DFT results

crystal & case & functional & remark & result \\
\hline
amorphous InGaZnO4 (cooled at 3 K/ps) & In atom (bonded to 6 O; 3.70 Å from the defect) at an O vacancy (charge +2; the missing O was bonded to 2 Ga and 1 Zn; nearest metals Ga at 1.9 Å, Ga at 2.0 Å, Zn at 2.7 Å, Zn at 2.8 Å and Zn at 3.2 Å) & LAK on r2SCAN geometries & such values missed their lab check, which had only other elements; a learned potential made the glass & ¹¹⁵In C_Q 177 MHz \\
amorphous In-Ga-Zn-O (In:Ga:Zn = 10:1:1) & In atom (bonded to 5 O at 2.05 to 2.17 Å), defect-free, quenched sample 3 & HSE06 on r2SCAN geometries & such values missed their lab check, which had only other elements; a learned potential made the glass & ¹¹⁵In C_Q 298 MHz \\
amorphous In-Ga-Zn-O (In:Ga:Zn = 5:1:3) & In atom (bonded to 6 O; to 5 O without the defect; 2.85 Å from the defect) at interstitial H (charge -1; as a hydroxyl; nearest metals Zn at 2.5 Å, Zn at 2.6 Å, Zn at 2.6 Å, In at 2.9 Å and In at 2.9 Å) & HSE06 on r2SCAN geometries & such values missed their lab check, which had only other elements; a learned potential made the glass; metals trap two of the electrons, and in HSE06 such forms are almost never as stable as charge +1; includes a lasting rearrangement of the glass & ¹¹⁵In C_Q -256 MHz \\
am-In$_2$O$_3$ & In atom (bonded to 6 O; 3.61 Å from the defect) at an O vacancy (charge +2; the missing O was bonded to 3 In; nearest metals In at 2.5 Å, In at 2.9 Å, In at 3.2 Å, In at 3.6 Å and In at 3.8 Å) & LAK on r2SCAN geometries & such values missed their lab check, which had only other elements; a learned potential made the glass; includes a lasting rearrangement of the glass; the sign means little, as η is near 1 & ¹¹⁵In C_Q -146 MHz \\
amorphous In-Ga-Zn-O (In:Ga:Zn = 3:1:1) & In atom (bonded to 6 O at 2.06 to 2.35 Å), defect-free, quenched sample 2 & DFT-r2SCAN & such values missed their lab check, which had only other elements; a learned potential made the glass & ¹¹⁵In C_Q -259 MHz; asymmetry parameter η of the electric field gradient tensor 0.58 \\
indium gallium oxide (amorphous, 1 In per 1 Ga) & In atom (bonded to 5 O; 3.42 Å from the defect) at an O vacancy (charge +2; the missing O was bonded to 1 In and 2 Ga; nearest metals Ga at 1.9 Å, In at 2.5 Å, Ga at 2.7 Å, In at 3.4 Å and Ga at 3.5 Å) & DFT-r2SCAN & such values missed their lab check, which had only other elements; a learned potential made the glass; includes a lasting rearrangement of the glass & ¹¹⁵In C_Q 338 MHz; asymmetry parameter η of the electric field gradient tensor 0.36 \\
amorphous In-Ga-Zn-O (In:Ga:Zn = 1:2:1) & In atom (bonded to 6 O; 3.87 Å from the defect) at an O vacancy (charge +2; the missing O was bonded to 1 In and 2 Ga; nearest metals Ga at 2.1 Å, In at 2.4 Å, Ga at 2.5 Å, Ga at 3.2 Å and Ga at 3.4 Å) & DFT-r2SCAN & such values missed their lab check, which had only other elements; a learned potential made the glass & ¹¹⁵In C_Q -316 MHz; asymmetry parameter η of the electric field gradient tensor 0.13 \\
amorphous In-Ga-Zn-O (In:Ga:Zn = 1:1:4) & In atom (bonded to 5 O; 2.83 Å from the defect) at interstitial H (charge -1; as H on metal; nearest metals Zn at 1.7 Å, Zn at 1.7 Å, In at 2.8 Å, Ga at 3.0 Å and Zn at 3.4 Å) & LAK on r2SCAN geometries & such values missed their lab check, which had only other elements; a learned potential made the glass; usually not the lowest form at this charge; the sign means little, as η is near 1 & ¹¹⁵In C_Q -220 MHz \\
amorphous In-Ga-Zn oxide (In:Ga:Zn = 4:1:1) & In atom (bonded to 6 O; 3.40 Å from the defect) at an O vacancy holding one H (charge -1; as H on metal; the missing O was bonded to 1 In and 2 Ga; nearest metals Zn at 1.7 Å, In at 1.8 Å, In at 2.3 Å, In at 2.4 Å and Ga at 3.5 Å) & DFT-r2SCAN & such values missed their lab check, which had only other elements; a learned potential made the glass; metals trap two of the electrons, and in HSE06 such forms are almost never as stable as charge +1; the sign means little, as η is near 1 & ¹¹⁵In C_Q 116 MHz; asymmetry parameter η of the electric field gradient tensor 0.99 \\
amorphous In-Ga-Zn oxide (In:Ga:Zn = 4:2:3) & In atom (bonded to 5 O; 2.53 Å from the defect) at interstitial H (charge +1; as a hydroxyl; nearest metals Zn at 2.3 Å, Zn at 2.4 Å, Zn at 2.4 Å, In at 2.5 Å and Ga at 3.0 Å) & DFT-r2SCAN & such values missed their lab check, which had only other elements; a learned potential made the glass & ¹¹⁵In C_Q -160 MHz; asymmetry parameter η of the electric field gradient tensor 0.69 \\
indium gallium oxide (amorphous, 3 In per 1 Ga) & In atom (with a share of the trapped electrons; neighbours O at 2.07, 2.09, 2.09 and 2.31 Å; nearest metal Ga at 2.79 Å; 1.86 Å from the defect) at an O vacancy (charge 0; the missing O was bonded to 3 In and 1 Ga; nearest metals Ga at 1.6 Å, In at 1.9 Å, In at 2.4 Å, In at 2.5 Å and In at 3.7 Å) & LAK on r2SCAN geometries & such values missed their lab check, which had only other elements; a learned potential made the glass & ¹¹⁵In C_Q 181 MHz; asymmetry parameter η of the electric field gradient tensor 0.26 \\
amorphous In-Ga-Zn oxide (In:Ga:Zn = 2:3:1) & In atom (bonded to 5 O at 2.05 to 2.36 Å), defect-free, quenched sample 1 & HSE06 on r2SCAN geometries & such values missed their lab check, which had only other elements; a learned potential made the glass & ¹¹⁵In C_Q -272 MHz \\